{"compound": "NbSi2C3", "space_group": "Imm2", "method": "r²SCAN", "density of states within about 0.2 eV of the Fermi level [states/eV per atom]": 0.386}
{"compound": "AuAg3In2", "space_group": "Pm", "method": "HSE", "lowest optical phonon at the zone centre (negative if imaginary) [cm⁻¹]": 43.33}
{"compound": "Zr2SbS", "space_group": "R3m, No. 160", "system": "keeping the Ti2SbS lattice", "method": "r²SCAN+rVV10", "density of states within about 0.2 eV of the Fermi level [states/eV per atom]": 0.454, "mean Fermi velocity [10⁵ m/s]": 6.205}
{"compound": "Ti3Zn", "space_group": "Pm-3n", "method": "PBEsol+DMFT", "largest lasting moment of a d shell in the paramagnet [μB]": 0.213, "largest instantaneous moment of a d shell [μB]": 1.702, "mass enhancement of the quasiparticles": 1.249}
{"compound": "PtAlO4", "space_group": "Cmmm, No. 65", "method": "WC", "volume [Å³ per atom]": 9.9}
{"compound": "ZnCdHg2Te4", "space_group": "P-42m, No. 111", "method": "vdW-DF3-opt2", "shear modulus (Hill average) [GPa]": 13.58, "Young's modulus (Hill average) [GPa]": 36.65, "elastic constant C11 [GPa]": 51.32, "elastic constant C12 [GPa]": 35.28, "elastic constant C13 [GPa]": 35.01, "elastic constant C33 [GPa]": 51.07}
{"compound": "Au3PS4", "space_group": "I-42m, No. 121", "method": "GGA-PBEsol", "lowest optical phonon at the zone centre (negative if imaginary) [cm⁻¹]": -35.39}
{"compound": "NaCaP", "space_group": "P4/nmm", "method": "r²SCAN0", "theoretical smallest direct gap [eV]": 3.088}
{"compound": "Pt3Si2", "space_group": "Cmcm, No. 63", "method": "WC", "density of states within about 0.4 eV of the Fermi level [states/eV per atom]": 0.329}
{"compound": "In3GaTeS3", "space_group": "Pm, No. 6", "method": "HSE", "theoretical smallest direct gap [eV]": 2.015}
{"compound": "Ca2O2Cl3", "space_group": "C2/m", "system": "-1% uniaxial strain along [100]", "method": "GGA-PBEsol", "lowest optical phonon at the zone centre (negative if imaginary) [cm⁻¹]": 86.49}
{"compound": "Sr2LaTaO6", "space_group": "R-3, No. 148", "method": "MACE-MPA-0 (machine-learned potential)", "elastic constant C44 [GPa]": 44.60, "Poisson's ratio (Hill average)": 0.309, "longitudinal speed of sound in a polycrystal [km/s]": 5.462, "transverse speed of sound in a polycrystal [km/s]": 2.871, "elastic Debye temperature [K]": 382.5}
{"compound": "orthorhombic tridymite (SiO2)", "space_group": "C222_1, No. 20", "system": "-2% equibiaxial strain in (100)", "method": "rigid-ion Morse (force field)", "energy relative to the unstrained cell [meV/atom]": 3.316, "mean in-plane stress, positive in tension [GPa]": -1.764}
{"compound": "V2Zn2C", "space_group": "R-3m, No. 166", "method": "GGA-PBEsol", "bulk modulus [GPa]": 138}
{"compound": "BaTiO3", "space_group": "R-3, No. 148", "method": "vdW-DF-cx", "theoretical band gap [eV]": 3.52, "lab value": "BaTiO3 (perovskite, P4mm): band gap = 3.3 eV (approximate)"}
{"compound": "PtGe2", "space_group": "Pnnm, No. 58", "system": "-1% equibiaxial strain in (001)", "method": "HSE", "density of states within about 0.2 eV of the Fermi level [states/eV per atom]": 0.276, "energy relative to the unstrained cell [meV/atom]": 3.359, "mean in-plane stress, positive in tension [GPa]": -2.966}